A surface N atom (bonded to H and 3 Ti, and to Ti of the adsorbate; 0.1 Å above the adsorbate-free surface's top heavy atom; one of 2 alike) beside the adsorbed product of the step N-TiCl3* + H → N-TiCl2* + HCl (earlier: TiCl4 binds at N-H and loses Cl as HCl) on TiN(111) with a full NH adlayer extending the nitrogen sublattice (coverage 1.08 per nm²) was studied in RPBE ΔSCF on r²SCAN+rVV10 geometries (remark: its lab check passed, but had no case like this; an idealized termination; the product may have lower forms), where its BE(N 1s) relative to the Fermi edge with single-line experimental calibration equals 397.11 eV and its XPS chemical shift of N 1s from the substrate component equals -0.11 eV.